DFT results

Task: estimate the r2SCAN+rVV10 result for a neutral platinum self-interstitial in La2VPt3Si4 (lanthanum vanadium platinum silicide) (P-4m2, tetragonal) (30-atom cell, from the pure elements) (remark: doubtful: it includes the strain energy of another functional's geometry).
Answer: formation energy 1.78 eV

Task: estimate the PBEsol result for a neutral oxygen-site vacancy (site 3 of 3) in LaBiRu2O6 (lanthanum bismuth ruthenium oxide) (Imm2, orthorhombic) (30-atom cell, from the pure elements) (remark: doubtful).
Answer: formation energy 3.11 eV

Task: estimate the PBEsol result for a neutral yttrium-site vacancy (next to 3 S and 3 Se) in Y8CSe3S4 (R-3m, rhombohedral) (32-atom cell, from the pure elements).
Answer: formation energy 1.61 eV

Q: What does PBEsol give for a neutral oxygen-site vacancy (site 2 of 3) in MgNi2O4 (magnesium nickel oxide) (C2/m, monoclinic) (28-atom cell, from the pure elements)?
A: The formation energy is 2.44 eV.

Task: estimate the HSE06 result for a neutral zinc-site vacancy (next to 3 S and 1 Se) in Zn5S2SeTe2 (R3m, rhombohedral) (40-atom cell, from the pure elements) (remark: doubtful: it includes the strain energy of another functional's geometry).
Answer: formation energy 4.14 eV

Task: estimate the revTPSS result for a neutral Fe-on-Al antisite in Zr6FeAl2 (P-62m) (27-atom cell, from the pure elements) (remark: doubtful: it includes the strain energy of another functional's geometry).
Answer: formation energy 1.50 eV

Task: estimate the HSE06 result for a neutral Si-on-Ge antisite (site 8 of 8) in SnGe8Si3 (Pm) (24-atom cell, from the pure elements) (remark: doubtful: it includes the strain energy of another functional's geometry).
Answer: formation energy 0.03 eV

Task: estimate the LDA result for a neutral radium antisite on the calcium site in Ra2CaPtO6 (radium calcium platinum oxide) (Fm-3m, cubic) (40-atom cell, from the pure elements) (remark: doubtful: it includes the strain energy of another functional's geometry).
Answer: formation energy 3.42 eV

Q: What does MACE-MPA-0 (machine-learned potential) give for a neutral chlorine-site vacancy in Cs2NbClI5 (I4mm, tetragonal) (36-atom cell, from the pure elements)?
A: The formation energy is 2.17 eV.

Task: estimate the PET-OMat-S (machine-learned potential) result for a neutral rhodium-site vacancy in YRuRh2C (yttrium ruthenium rhodium carbide) (P4/mmm, tetragonal) (30-atom cell, from the pure elements).
Answer: formation energy 1.24 eV

Q: What does PET-OMAD-S (machine-learned potential) give for a neutral palladium-site vacancy in intermetallic V6PdAl (Pm-3, cubic) (32-atom cell, from the pure elements)?
A: The formation energy is 3.77 eV.

Task: estimate the mBEEF result for a neutral Fe-on-Ir antisite in Fe3Ir (Fm-3m) (32-atom cell, Ir-rich) (remark: doubtful: it includes the strain energy of another functional's geometry).
Answer: formation energy 0.59 eV

Task: estimate the HSE06 result for a neutral yttrium antisite on the tellurium site (site 1 of 2) in Y8SiBi3Te4 (R-3m, rhombohedral) (32-atom cell, from the pure elements) (remark: doubtful: it includes the strain energy of another functional's geometry).
Answer: formation energy 5.51 eV

Task: estimate the MACE-MPA-0 (machine-learned potential) result for a neutral Sn-on-Au antisite (site 3 of 4) in Au9Ag2Sn (P4/mmm) (24-atom cell, from the pure elements).
Answer: formation energy -0.13 eV

Task: estimate the optB88-vdW result for a neutral selenium-site vacancy in TaMo3S7Se (P3m1, trigonal) (48-atom cell, from the pure elements) (remark: doubtful: it includes the strain energy of another functional's geometry).
Answer: formation energy 2.53 eV

Task: estimate the PBEsol result for a neutral nitrogen-site vacancy (next to 3 Al and 1 Y) in YGaAl6N8 (yttrium gallium aluminum nitride) (P-42m, tetragonal) (32-atom cell, from the pure elements).
Answer: formation energy 4.37 eV